First-principles data

Compound & Space group & Case & Method & Remark & Surface formation energy [J/m2] \\
\hline
defect chalcopyrite CdGa$_2$S$_4$(101) surface & - & - & r²SCAN & may be polar & 0.55 \\
Mg3Se2S & Cmc21 & (110) surface & r²SCAN & - & 0.55 \\
hexagonal ErFe6Ge6 & P6/mmm & (11-20)-oriented surface & r²SCAN & - & 1.45 \\
La4O4SeS2 & Amm2 & (013) surface & r²SCAN & - & 0.75 \\
NbCuSi (niobium copper silicide) & Pnma, No. 62 & (210) surface plane & r²SCAN & - & 2.03 \\
NaBaY(BO3)2 & R-3 & (0001) surface & r²SCAN & may be polar & 0.79 \\
TiW$_3$N$_4$ (titanium tungsten nitride) & Pm$\bar{3}$m, No. 221 & (100) surface plane & r²SCAN & perhaps lowered by a distortion & 0.39 \\
Ca$_3$SnTe$_4$ (calcium tin telluride) & R$\bar{3}$m, No. 166 & (01$\bar{1}$5) surface plane & r²SCAN & - & 0.35 \\